First-principles data

crystal, space group, case, method, remark, result
kotulskite (PdTe), P63/mmc, at 1 GPa, DFT-PBEsol, doubtful, Drude plasma energy (mean over directions) 5.964 eV; Drude plasma energy (in the basal plane) 5.470 eV
AlNiRuTa, "P4mm, No. 99", -, DFT-PBEsol, -, density of states within about 0.2 eV of the Fermi level 0.822 states/eV per atom; mean Fermi velocity 3.490 10⁵ m/s; shear modulus (Hill average) 66.54 GPa; Young's modulus (Hill average) 180.6 GPa; elastic constant C11 279.8 GPa; elastic constant C12 149.4 GPa